Calculated properties

compound  space group  case  theory  substitution energy [eV]
In3AlP2As2  Amm2  Ga substituting for In (site 2 of 2), 1 in 12  DFT-PBEsol  -0.35